DFT results

HgSeTeZn (Pmn2<sub>1</sub>, orthorhombic), +1% uniaxial strain along [100] by Stillinger-Weber (force field) → volume 27.9 Å³/atom